We ran rev-vdW-DF2//r²SCAN+rVV10 on the reaction HF(g) → HF(surface, split or whole) on HF-dosed-and-adsorbed Ge(100)(2×1)-H (one H atop each dimer atom, 0.8 HF taken up per nm²) (1.28 nm² supercell) (remark: r2SCAN+rVV10 missed its lab check on metals; a rebuilt layer, which a real surface needn't reach) and found that its mean reaction energy between zero coverage and this coverage is -0.30 eV.